DFT results

HfZrGe2 (Pmn21) by r²SCAN → volume 18.4 Å³ per atom
EuIrP (P2_13) by r²SCAN → mass density 10.20 g/cm^3, cohesive energy E_c 5.45 eV/atom, density of states at the Fermi level 0.80 per eV per atom
SmIrSi (Pnma) by r²SCAN → heat of formation -1.06 eV/atom
CuMo2N3 (P-6m2) by r²SCAN+rVV10 → heat of formation -0.47 eV/atom
aluminum oxyfluoride (Pmn2_1) by r²SCAN → volume 9.3 Å³ per atom
HeTi4Al4 (I4/mmm) by r²SCAN → heat of formation 0.05 eV/atom
Cs2SbF5 (Cmcm) by r²SCAN → mass density 4.70 g/cm^3, energy above the convex hull of competing phases -63 meV atom⁻¹, cohesive energy E_c 3.88 eV/atom
HfO2: monoclinic HfO2 with 1 Ag, 1 C, 1 O and 1 H added, in charge state +2, structure 6d0364 by r²SCAN → relative energy (starting structure = 0) 0.52 eV
cubic spinel AgIn5S8 (F-43m) by r²SCAN+rVV10 → mass density 4.90 g/cm^3, energy above the convex hull of competing phases -21 meV atom⁻¹, cohesive energy E_c 3.66 eV/atom [observed: Ag0.5In2.5S4 (alloy, spinel, Fd-3m): density = 4.92 g/cm³ (X-ray density)]
Nb5Te2S2 (C2/m) by r²SCAN+rVV10 → net magnetization 0.00 μ_B/atom
Sr2SF2 (P-3m1) by GW (G₀W₀@r²SCAN) → calculated E_gap 5.70 eV
LaNi2Ge2 (I4/mmm) by r²SCAN → mass density 7.70 g/cm^3, energy above the convex hull of competing phases -39 meV atom⁻¹, cohesive energy E_c 4.90 eV/atom, density of states at the Fermi level 0.79 per eV per atom